{"formula": "GaIr5Sc4", "sg": "No. 123", "xc": "r2SCAN", "Sc-3d N(EF) per eV per Sc atom": 0.047, "Ir-5d N(EF) per eV per Ir atom": 0.28, "Ga-4s N(EF) per eV per Ga atom": 0.028, "Ga-4p N(EF) per eV per Ga atom": 0.10}
{"formula": "CoMn", "sg": "No. 221", "xc": "r2SCAN", "electronic DOS at the Fermi energy [per eV per atom]": 0.74}